RbC6HO4Cl2·2H2O in P21/c was studied in r2SCAN+rVV10, where its average QTAIM atomic volume of Rb equals 26.6 Å^3, its average QTAIM atomic volume of H equals 1.8 Å^3, its average QTAIM atomic volume of C equals 7.2 Å^3, its average QTAIM atomic volume of O equals 17.3 Å^3 and its average QTAIM atomic volume of Cl equals 26.0 Å^3. CrMn5Co6 in Immm was studied in r2SCAN meta-GGA, where its average QTAIM atomic volume of Cr equals 10.5 Å^3, its average QTAIM atomic volume of Mn equals 10.9 Å^3 and its average QTAIM atomic volume of Co equals 12.7 Å^3. BiCu2AlS4 in I-42m was studied in r2SCAN meta-GGA, where its average QTAIM atomic volume of Bi equals 25.8 Å^3, its average QTAIM atomic volume of Cu equals 14.4 Å^3, its average QTAIM atomic volume of Al equals 5.3 Å^3 and its average QTAIM atomic volume of S equals 27.1 Å^3. Within r2SCAN meta-GGA, TiNi₄Rh in P6/mmm is found to have an average QTAIM atomic volume of Ti of 9.0 Å^3, an average QTAIM atomic volume of Ni of 11.6 Å^3 and an average QTAIM atomic volume of Rh of 15.3 Å^3. La₂SI₂ in R-3m was studied in r2SCAN+rVV10, where its average QTAIM atomic volume of La equals 23.7 Å^3, its average QTAIM atomic volume of S equals 28.2 Å^3 and its average QTAIM atomic volume of I equals 47.1 Å^3. Y₄Mg₃Ni in P4/mmm was studied in r2SCAN meta-GGA, where its average QTAIM atomic volume of Y equals 21.7 Å^3, its average QTAIM atomic volume of Mg equals 29.0 Å^3 and its average QTAIM atomic volume of Ni equals 29.3 Å^3. Within r2SCAN+rVV10, C₁₀H₁₈Cu₂N₄O₁₀ in P-1 is found to have an average QTAIM atomic volume of N of 15.0 Å^3, an average QTAIM atomic volume of H of 3.6 Å^3, an average QTAIM atomic volume of Cu of 11.7 Å^3, an average QTAIM atomic volume of C of 7.9 Å^3 and an average QTAIM atomic volume of O of 16.2 Å^3. TaRh6Ga5 in Cmmm was studied in r2SCAN meta-GGA, where its average QTAIM atomic volume of Ta equals 12.2 Å^3, its average QTAIM atomic volume of Rh equals 16.5 Å^3 and its average QTAIM atomic volume of Ga equals 11.3 Å^3. Within r2SCAN meta-GGA, LaRuGe in I4/mmm is found to have an average QTAIM atomic volume of La of 24.6 Å^3, an average QTAIM atomic volume of Ru of 18.4 Å^3 and an average QTAIM atomic volume of Ge of 24.2 Å^3. CaSnS₃ in P2₁/c was studied in r2SCAN+rVV10, where its average QTAIM atomic volume of Ca equals 14.8 Å^3, its average QTAIM atomic volume of Sn equals 17.4 Å^3 and its average QTAIM atomic volume of S equals 31.8 Å^3. V₁₂AuGa₃ in Pmmm was studied in r2SCAN meta-GGA, where its average QTAIM atomic volume of V equals 12.4 Å^3, its average QTAIM atomic volume of Au equals 22.3 Å^3 and its average QTAIM atomic volume of Ga equals 17.9 Å^3. LaCu₂Sn in P6₃/mmc was studied in r2SCAN meta-GGA, where its average QTAIM atomic volume of La equals 22.1 Å^3, its average QTAIM atomic volume of Cu equals 17.5 Å^3 and its average QTAIM atomic volume of Sn equals 26.2 Å^3.